Computed values

Formula & Space group & Case & Theory & Remark & Result \\
\hline
skutterudite LaOs$_{4}$As$_{12}$ & - & cell and coordinates from the r²SCAN meta-GGA & HSE06 & - & ballistic conductance per area (across the (001) plane) 0.217 ×10¹⁵ S/m²; ballistic conductance per area (across the (110) plane) 0.220 ×10¹⁵ S/m²; ballistic conductance per area (across the (111) plane) 0.232 ×10¹⁵ S/m² \\
PtHg & P4/mmm & cell and coordinates from the r²SCAN meta-GGA & HSE06 & - & ballistic conductance per area (across the (001) plane) 0.808 ×10¹⁵ S/m²; ballistic conductance per area (across the (100) plane) 0.587 ×10¹⁵ S/m²; ballistic conductance per area (across the (110) plane) 0.501 ×10¹⁵ S/m²; ballistic conductance per area (across the (101) plane) 0.600 ×10¹⁵ S/m²; ballistic conductance per area (across the (111) plane) 0.577 ×10¹⁵ S/m² \\
C14 Laves phase Li$_{2}$Ca & P6$_{3}$/mmc & cell and coordinates from the r²SCAN meta-GGA & r²SCAN & - & ballistic conductance per area (across the (0001) plane) 0.455 ×10¹⁵ S/m²; ballistic conductance per area (across the (10-10) plane) 0.581 ×10¹⁵ S/m²; ballistic conductance per area (across the (11-20) plane) 0.594 ×10¹⁵ S/m²; ballistic conductance per area (across the (10-11) plane) 0.569 ×10¹⁵ S/m² \\
KNb$_{4}$O$_{6}$ & P4/mmm & cell and coordinates from the r²SCAN meta-GGA & r²SCAN & - & ballistic conductance per area (across the (001) plane) 0.340 ×10¹⁵ S/m²; ballistic conductance per area (across the (100) plane) 0.375 ×10¹⁵ S/m²; ballistic conductance per area (across the (110) plane) 0.327 ×10¹⁵ S/m²; ballistic conductance per area (across the (101) plane) 0.396 ×10¹⁵ S/m²; ballistic conductance per area (across the (111) plane) 0.359 ×10¹⁵ S/m² \\
HfPdSi & Pnma & structure optimized with r2SCAN, axes chosen so that c > a > b & r2SCAN + SOC & its Fermi surface is small, so slight doping could change this greatly & ballistic conductance per area (across the (001) plane) 0.0324 ×10¹⁵ S/m²; ballistic conductance per area (across the (100) plane) 0.0390 ×10¹⁵ S/m²; ballistic conductance per area (across the (010) plane) 0.0496 ×10¹⁵ S/m²; ballistic conductance per area (across the (110) plane) 0.0484 ×10¹⁵ S/m²; ballistic conductance per area (across the (101) plane) 0.0353 ×10¹⁵ S/m²; ballistic conductance per area (across the (011) plane) 0.0470 ×10¹⁵ S/m² \\
PdAl$_{2}$ & Fm$\bar{3}$m & - & r2SCAN + SOC & not checked against measurements & ballistic conductance per area (across the (001) plane) 0.953 ×10¹⁵ S/m²; ballistic conductance per area (across the (110) plane) 0.919 ×10¹⁵ S/m²; ballistic conductance per area (across the (111) plane) 0.971 ×10¹⁵ S/m²; ballistic conductance per area (mean over all planes) 0.948 ×10¹⁵ S/m² \\
hcp Cd & - & cell and coordinates from the r²SCAN meta-GGA & r²SCAN & - & ballistic conductance per area (across the (0001) plane) 0.573 ×10¹⁵ S/m²; ballistic conductance per area (across the (10-10) plane) 0.571 ×10¹⁵ S/m²; ballistic conductance per area (across the (11-20) plane) 0.615 ×10¹⁵ S/m²; ballistic conductance per area (across the (10-11) plane) 0.599 ×10¹⁵ S/m² \\
LaPd & Cmcm & - & PBEsol & not checked against measurements & ballistic conductance per area (across the (111) plane) 0.664 ×10¹⁵ S/m²; ballistic conductance per area (mean over all planes) 0.622 ×10¹⁵ S/m² \\
ZrOsSi & Pnma & structure optimized with r2SCAN, axes chosen so that c > a > b & PBEsol & it has a gap, or nearly one, in some functional, so may be no metal & ballistic conductance per area (across the (111) plane) 0.105 ×10¹⁵ S/m² \\
Y3GaC & Pm-3m & r2SCAN structure & PBEsol & its Fermi surface is small, so slight doping could change this greatly & ballistic conductance per area (across the (001) plane) 0.0313 ×10¹⁵ S/m²; ballistic conductance per area (across the (110) plane) 0.0293 ×10¹⁵ S/m²; ballistic conductance per area (across the (111) plane) 0.0292 ×10¹⁵ S/m² \\
CrB-type NiB & - & - & r2SCAN + SOC & not checked against measurements & ballistic conductance per area (across the (111) plane) 0.667 ×10¹⁵ S/m²; ballistic conductance per area (mean over all planes) 0.684 ×10¹⁵ S/m² \\
Y$_{2}$B$_{3}$C$_{2}$ & Cmmm & r2SCAN-optimized geometry with lattice parameters a < c < b & LAK & - & ballistic conductance per area (across the (111) plane) 0.485 ×10¹⁵ S/m² \\